DFT results

Cl adatom on Si-terminated Mo3Si(110) at an Cl precoverage of 8.9 nm⁻², 1.35 nm² of surface per periodic cell by rev-vdW-DF2 (remark: the layer rearranges into a higher form than its reference, and a lower one may exist) => shortest bond from adsorbate Cl to surface Mo 2.33 Å